DFT results

| crystal | space group | case | method | remark | result |
|---|---|---|---|---|---|
| ZrMoN2 | P-6m2 | at 10 GPa | WC | - | computed band gap 0.00 eV |
| SnSiO4 | I41md | +1% uniaxial strain along [001] | PBE+D3(BJ) | - | electron effective mass m* 0.26 m_e |
| LaAgCu | P-6m2 | +0.75% shear strain between [1-100] and [11-20] | DFT-PBE | - | average nearest-neighbor distance ⟨d$_{NN}$⟩ 2.846 angstrom; d$_{min}$(Ag–first shell) 2.642 angstrom; largest Ag–ligand distance in the first coordination shell 2.647 angstrom |
| hexagonal tungsten tantalum silicide WTaSi$_{2}$ | P$\bar{6}$m2 | - | DFT (LDA) | without LO-TO splitting | top zone-centre optical mode 432 cm^-1 |